{"compound": "NTaTi", "space_group": "Cmmm", "system": "[100], [001] shear strain component = +5.4%", "method": "PBE", "electronic density of states near the Fermi level (within about 0.2 eV) [states/eV per atom]": 0.556, "elastic strain energy [meV per atom]": 16.34, "shear stress τ [GPa]": 7.417}
{"compound": "copper(II) selenide", "space_group": "P4/nmm", "method": "r²SCAN", "remark": "doubtful: it includes the strain energy of another functional's geometry", "E − E(P63/mmc) [meV per atom]": 73.08}